DFT (LDA) run on C7H8N4S in P2_1, #4 finished: hole effective mass (harmonic mean over directions) = 3.814 mₑ
DFT-PBEsol run on BaSeBr in Immm, #71 (remark: doubtful) finished: hole effective mass (harmonic mean over directions) = 1.873 mₑ
r2SCAN+rVV10 run on Zr2SnS3Se3 in P3m1, #156 finished: hole effective mass (harmonic mean over directions) = 0.289 mₑ
DFT (r2SCAN) run on HgGa4As4S in R3m, #160, (10-10)-plane biaxial strain: -1.2% finished: hole effective mass (harmonic mean over directions) = 0.127 mₑ, E_strained − E_unstrained = 3.260 meV per atom, ⟨σ∥⟩ (tension positive) = -1.812 GPa
DFT (r2SCAN) run on ordered Hf0.25Ti0.75O2 in Immm, #71, under uniaxial strain of +1.6% in the [100] direction finished: hole effective mass (harmonic mean over directions) = 2.018 mₑ, E_strained − E_unstrained = 3.389 meV per atom, tension-positive uniaxial stress = 6.149 GPa
DFT (r2SCAN) run on Ag3AsS4 in Pmn21, at 2 GPa finished: hole effective mass (harmonic mean over directions) = 1.325 mₑ
r2SCAN+rVV10 run on Zn2HgSe3 in P1, #1, cell parameters taken from Zn2HgS3 finished: hole effective mass (harmonic mean over directions) = 0.466 mₑ
DFT (LDA) run on ScAsO4 in P2_1/c, #14 finished: hole effective mass (harmonic mean over directions) = 2.054 mₑ
DFT-PBEsol run on LaTiNO2 in Pmma, #51 finished: hole effective mass (harmonic mean over directions) = 0.424 mₑ
hybrid DFT (HSE06) run on ordered Cs0.5Rb0.5BaP in P-4m2, #115 finished: hole effective mass (harmonic mean over directions) = 1.040 mₑ
DFT (r2SCAN) run on Si2H12B2N2 in P2_1/c, #14 finished: hole effective mass (harmonic mean over directions) = 2.559 mₑ
DFT-PBEsol run on ordered Sn0.2Ge0.8S0.6Te0.4 in R3m, #160, +2.4% biaxial strain in (0001), no Poisson relaxation finished: hole effective mass (harmonic mean over directions) = 0.184 mₑ, E_strained − E_unstrained = 10.06 meV per atom, ⟨σ∥⟩ (tension positive) = 2.940 GPa
DFT-PBEsol run on MgAg2ZrSe4 in I-4, #82, cell parameters taken from MgAg2TiSe4 finished: hole effective mass (harmonic mean over directions) = 0.943 mₑ
DFT-PBEsol run on chalcopyrite ZnSiAs2 in I-42d, #122, under uniaxial strain of +2.4% in the [001] direction finished: hole effective mass (harmonic mean over directions) = 0.146 mₑ, E_strained − E_unstrained = 2.953 meV per atom, tension-positive uniaxial stress = 1.925 GPa
DFT (LDA) run on C6H5ClN2 in P-1 (remark: doubtful) finished: hole effective mass (harmonic mean over directions) = 3.146 mₑ
r2SCAN+D3(BJ) run on TiSHCl in R3m, #160, (0001)-plane biaxial strain: -0.8% finished: hole effective mass (harmonic mean over directions) = 1.039 mₑ, E_strained − E_unstrained = 1.472 meV per atom, ⟨σ∥⟩ (tension positive) = -2.057 GPa
vdW-DF-C09 run on Ca4Bi2O in I4/mmm, +1.2% shear strain between [001] and [100] finished: hole effective mass (harmonic mean over directions) = 0.182 mₑ, E_strained − E_unstrained = 0.289 meV per atom, τ_shear = 0.291 GPa
MS0 run on ordered SnSe0.5Te0.5 in Cm, #8, under uniaxial strain of +1% in the [100] direction (remark: doubtful: the gap is so narrow that the bands may be inverted) finished: hole effective mass (harmonic mean over directions) = 0.158 mₑ
DFT (r2SCAN) run on Sc6TeO12 in R-3 (remark: doubtful) finished: hole effective mass (harmonic mean over directions) = 1.540 mₑ
TASK run on C14H8N2 in P2_1, #4 (remark: doubtful: this method may have relaxed the cell to another structure than the given one) finished: hole effective mass (harmonic mean over directions) = 3.032 mₑ
DFT-PBEsol run on LiP3O8 in C2/m finished: hole effective mass (harmonic mean over directions) = 1.797 mₑ
DFT-PBEsol run on Mg2SiO4 in P-3m1 finished: hole effective mass (harmonic mean over directions) = 3.232 mₑ
rev-vdW-DF2 run on P2O5 in P6_3/mmc, #194 (remark: doubtful) finished: hole effective mass (harmonic mean over directions) = 1.991 mₑ
DFT-PBEsol run on InGa2Sc3N6 in Amm2, -2% biaxial strain in the (001) plane finished: hole effective mass (harmonic mean over directions) = 0.201 mₑ, E_strained − E_unstrained = 7.333 meV per atom, ⟨σ∥⟩ (tension positive) = -4.593 GPa